| Crystal | System | Theory | Remark | Result |
|---|---|---|---|---|
| a Si vacancy near the interface of SiO2 on Si(110) | 4.7 Å into the Si from interface 1, at a site bonded to 4 Si | HSE06 hybrid DFT | one site in one model; this method missed its lab check; includes rebonding | ε_vert(-1→-2) − EV(Si) 1.37 eV; E_rel (q: -1 → -2, after the vertical transition) 0.34 eV; ε_vert(-2→-1) − EV(Si) 0.68 eV; E_rel (q: -2 → -1, after the vertical transition) 0.35 eV; configuration-coordinate difference ΔQ between the -1 and -2 charge states 7.5 amu^½ Å |
| vacant O site near the junction of Si4O5N2 with the (001) surface of Si | 0.6 Å deep in the a-Si4O5N2 layer measured from interface 1, bonded to 2 Si | HSE06 hybrid DFT | one site in one model; one charge is only metastable; this method missed its lab check | ε_vert(+2→+1) − EV(Si) 0.25 eV; E_rel (q: +2 → +1, after the vertical transition) 0.34 eV; configuration-coordinate difference ΔQ between the +2 and +1 charge states 3.8 amu^½ Å |
| Si dangling bond (backed by three Si) near the interface of HfO2/SiO2 on Si(001) (model 2) | 0.8 Å into the silicon from its upper (001) interface with SiO2 (interface 1) | HSE06 hybrid DFT | one site in one model; this method failed its lab check | ε_vert(+1→0) − EV(Si) 0.35 eV; E_rel (q: +1 → 0, after the vertical transition) 0.29 eV; configuration-coordinate difference ΔQ between the +1 and 0 charge states 3.3 amu^½ Å |
| vacant N site near the junction of Si3N4 with the (001) surface of Si | 0.3 Å deep in the a-Si3N4 layer measured from interface 1, bonded to 3 Si | HSE06 hybrid DFT | one site in one model; a nearby site is lower; a lower state of another sort isn't counted; the carrier is trapped on other atoms nearby; the defect moves or rebonds away from this site; not converged with the cell's size; this method missed its lab check; includes rebonding | ε_vert(+1→0) − EV(Si) 0.56 eV; E_rel (q: +1 → 0, after the vertical transition) 0.56 eV; configuration-coordinate difference ΔQ between the +1 and 0 charge states 9.8 amu^½ Å |
| vacant O site near the junction of HfO2 with the (001) surface of Si | 2.6 Å into amorphous HfO2 from interface 2, the lower (001) face of Si against HfO2, site bonded to 3 Hf | HSE06 hybrid DFT | one site in one model; one charge is only metastable; the glass itself may hold the carrier; this method missed its lab check; includes rebonding | ε_vert(0→+1) − EV(Si) 0.33 eV; E_rel (q: 0 → +1, after the vertical transition) 1.25 eV; configuration-coordinate difference ΔQ between the +1 and 0 charge states 7.7 amu^½ Å |
| O vacancy near the interface of Hf0.5Zr0.5O2/SiO2 on the Si(001) substrate | 0.9 Å into the amorphous Hf0.5Zr0.5O2 from interface 3, the second interface of SiO2 with Hf0.5Zr0.5O2, at a site bonded to 1 Si + 2 Zr | HSE06 hybrid DFT | one site in one model; one charge is only metastable; the glass itself may hold the carrier; this method missed its lab check | ε_vert(+1→0) − EV(Si) 1.34 eV; E_rel (q: +1 → 0, after the vertical transition) 1.66 eV; configuration-coordinate difference ΔQ between the +1 and 0 charge states 5.7 amu^½ Å |